Simulation summary

* Sb on Ru's site in amorphous Ru46W28N26, mean over sites: PBEsol on r²SCAN geometries (remark: not checked against measurements; a learned potential made the glass; some hops end in hardly any well; only 1 site gave a value; sites were chosen for an easy hop of the host's atom) migration energy for exchange with a neighbouring Ru vacancy 0.06 eV, excess activation energy of vacancy-mediated hopping over Ru's own (hop barrier difference less vacancy binding) -1.67 eV
* hydrogenated amorphous silicon carbonitride (SiCN:H) with 21% H (modelled as Si46N32C26H28), reaction Si-C + H2 → Si-H + H-C of one molecule with one Si-C bond, at one 1.9 Å bond picked as typical, with the attacked Si bonded to 3 N and 1 C, and the leaving C to 1 H and 3 Si at angles of 87°, 123° and 136° to the bond: transition-state theory on r²SCAN+rVV10 (remark: not checked against measurements; the glass is a bond-switching model; other bonds change too; this glass's gap and easiest reactions may be those of defects; no tunnelling or back reaction) log₁₀ k (k in s⁻¹, from the reactant complex, 400 °C) -9.3, reaction rate per bond at 400 °C in equilibrium with a gas reservoir at 1 bar (log10 of the value in s⁻¹) -16.1, log₁₀ k (k in s⁻¹, from the reactant complex, 900 °C) -0.5, reaction rate per bond at 900 °C in equilibrium with a gas reservoir at 1 bar (log10 of the value in s⁻¹) -6.5